First-principles data

[SevenNet-0 (machine-learned potential)] monoclinic Al₂Sr₃Si₂ (space group C2/m), tin replacing aluminum, substitution level 1/10: energy of substitution = -0.33 eV
[r2SCAN+D3(BJ)-ATM] ThCd2 (space group P6/mmm), (11-20) surface, 10.0 Å film (remark: doubtful): density of states N(E) averaged over approximately E_F ± 0.2 eV = 0.797 states/eV per atom
[GGA-PBEsol] monoclinic AlGaMgS₃Se (space group Cm): V/N = 22.6 Å³/atom
[TASK] rhombohedral BiSn₂Zn (space group R3m), (11-20) surface plane, d_slab = 4.4 Å (remark: doubtful): electron work function = 4.04 eV
[GGA-PBEsol] monoclinic Zn₂Pd₃O₈ (space group C2/m): calculated band gap = 0.95 eV
[GGA-PBEsol] monoclinic VRb₂F₂Cl₄ (space group C2/m), (110) surface plane, d_slab = 16.8 Å: total magnetic moment per atom = 0.11 μB/atom
[r2SCAN meta-GGA] Cr2TiW2N5 (space group P3m1): lattice parameter a = 2.813 Å, c-axis length = 13.54 Å
[HSE12] Ga8P5As3 (space group P3m1): calculated max. energy gap near E_F = 1.988 eV, calculated energy separation between the highest filled and lowest empty states = 1.988 eV
[r2SCAN meta-GGA] trigonal Cu₂Ni₂Co (space group P-3m1): density of states N(E) averaged over approximately E_F ± 0.4 eV = 0.773 states/eV per atom, spin polarization around the Fermi energy = -62.78 %, maximum local spin moment = 1.994 μB
[r2SCAN meta-GGA] tetragonal Al₅CuIr₄ (space group P4/mmm), (110) surface plane, d_slab = 6.3 Å: average nearest-neighbor distance = 2.544 Å, extent of the slab's atomic coordinates along the surface normal = 4.427 Å, shortest interatomic distance d_min = 2.501 Å
[GGA-PBEsol] tetragonal Ga₄Fe₄Y₃ (space group I-42m), neutral yttrium vacancy defect, 33-atom supercell, referenced to the pure elements: E_form = 2.79 eV
[SG4] tetragonal zircon bismuth vanadium tetraoxide: calculated band gap = 2.68 eV
[GGA-PBEsol] rhombohedral CuPd₃O₆ (space group R3), neutral copper vacancy defect, 40-atom supercell, referenced to the pure elements: E_form = 1.18 eV
[DFT-LDA] monoclinic SiGe (space group Cm), manganese replacing silicon (next to 3 Ge and 1 Si), substitution level 1/18 (remark: doubtful: it includes the strain energy of another functional's geometry): energy of substitution = 2.55 eV
[HSE06+D3] trigonal CdAt₂ (space group P-3m1): calculated minimum direct band gap = 2.386 eV
[SOGGA] Pd9Cu2Zn (space group P4/mmm), neutral Pd vacancy (site 1 of 4), 48-atom cell, from the pure elements (remark: doubtful: it includes the strain energy of another functional's geometry): E_form = 1.61 eV
[mBEEF] fcc platinum: density of states N(E) averaged over approximately E_F ± 0.4 eV = 1.417 states/eV per atom
[BEEF-vdW] Rh2NiZn3 (space group P-3m1), (10-10) surface, 7.2 Å film (remark: doubtful: it includes the strain energy of another functional's geometry): surface energy γ = 1.79 J/m²
[r2SCAN meta-GGA] cubic SnTi₃ (space group Pm-3m), chromium replacing tin, substitution level 1/8: density of states N(E) averaged over approximately E_F ± 0.4 eV = 1.236 states/eV per atom
[MACE-MPA-0 (machine-learned potential)] cubic AlCuPtIr (space group F-43m), iron replacing platinum, substitution level 1/8: energy of substitution = 1.01 eV
[MACE-MPA-0 (machine-learned potential)] orthorhombic IrMoSi (space group Pnma), gallium replacing silicon, substitution level 1/8: energy of substitution = 1.27 eV
[r2SCAN meta-GGA] orthorhombic Ru₆TaTi₅ (space group Immm), (001) surface plane, d_slab = 13.0 Å: density of states N(E) averaged over approximately E_F ± 0.2 eV = 0.583 states/eV per atom
[r2SCAN+D3(BJ)-ATM] trigonal Os₂SrO₆ (space group P-31m): V/N = 13.8 Å³/atom
[optPBE-vdW] Ta6Mo5Co (space group Immm), (001) surface, 20.2 Å film: density of states N(E) averaged over approximately E_F ± 0.2 eV = 0.755 states/eV per atom
[r2SCAN meta-GGA] rhombohedral InAuCu₃Sb (space group R3m): E_f = 0.06 eV/atom
[MGGAC] MgSn2O3 (space group Pmmn), sheet, 2 layers: ionization potential (IP) = 4.92 eV
[GGA-PBEsol] triclinic NiCo₃Fe₃ (space group P1): density of states N(E) averaged over approximately E_F ± 0.4 eV = 0.994 states/eV per atom, spin polarization around the Fermi energy = -53.69 %, maximum local spin moment = 2.615 μB
[r2SCAN meta-GGA] tetragonal CoHfGe (space group P4/nmm), silicon replacing germanium, substitution level 1/8: density of states N(E) averaged over approximately E_F ± 0.4 eV = 0.606 states/eV per atom
[r2SCAN meta-GGA] InSbO₃, germanium replacing indium in a sheet, substitution level 1/6: net spin magnetization integrated over the cell = 1 μB, maximum local spin moment = 0.292 μB
[PBEsol+SOC] triclinic CoAuF₆ (space group P-1): total magnetic moment per atom = 0.50 μB/atom
[HSE06 hybrid DFT] hexagonal Gd2O3 (space group P-3m1), F substituting for O (6-fold site), 1 in 18: calculated max. energy gap near E_F = 4.932 eV, calculated energy separation between the highest filled and lowest empty states = 0.000 eV [lab value: undoped Gd2O3 (cubic, Ia-3): band gap = 5.4 eV]
[HSE06 hybrid DFT] CdCN2 (space group R-3m), Ge substituting for N, 3.85% Ge (remark: doubtful: the run may have ended in a false, metastable or unconverged electronic or spin state): calculated max. energy gap near E_F = 2.408 eV, calculated energy separation between the highest filled and lowest empty states = 0.000 eV, maximum local spin moment = 0.097 μB